Simulation summary

antiparallel bilayer of CdBr2 on InSe sliding from AbbA BaC to AbbA CbA stacking, sites lettered from the bottom, anions in capitals, strained to a common lattice by r2SCAN+rVV10 (remark: not checked against measurements) => sliding barrier (out of AbbA BaC stacking) 16.19 meV per unit cell, sliding barrier per area (out of AbbA BaC stacking) 1.174 meV/Å², sliding barrier (out of AbbA CbA stacking) 14.85 meV per unit cell, peak interlayer shear stress (out of AbbA BaC stacking) 250 MPa